Simulation summary

crystal	case	functional	remark	quadrupole coupling C_Q of ⁶⁷Zn [MHz]
amorphous InGaZnO₄	Zn atom (bonded to 5 O; 3.91 Å from the defect) at an O vacancy holding two H (charge 0; as two H on metals; the missing O was bonded to 3 In and 1 Ga; nearest metals Ga at 1.7 Å, In at 2.1 Å, In at 2.3 Å, In at 2.6 Å and Zn at 3.4 Å)	HSE06 on r2SCAN geometries	such values missed their lab check; a learned potential made the glass	13.4